DFT results

Calculations on an O atom (bonded to 2 In and 2 Zn; 3.03 Å from the defect) at interstitial H (charge -1; as a hydroxyl; nearest metals Ga at 2.5 Å, Ga at 2.6 Å, Zn at 2.6 Å, In at 2.7 Å and Ga at 2.8 Å) in a-InGaZnO4 model prepared by cooling at 270 K/ps with r2SCAN (remark: such values missed their lab check; a learned potential made the glass; it may ionize in a larger cell; metals trap two of the electrons, and in HSE06 such forms are almost never as stable as charge +1; includes a lasting rearrangement of the glass) yield a C_Q(¹⁷O) of -2.34 MHz and a η (EFG) of 0.40.